Simulation summary

gaseous SeO2(OH), name: hydroxodioxoselenium | ωB97X-D3(BJ) | max Hirshfeld ρ<sub>spin</sub> (one lone O on the central Se): 0.33 | Hirshfeld spin on the coordinated OH group: 0.10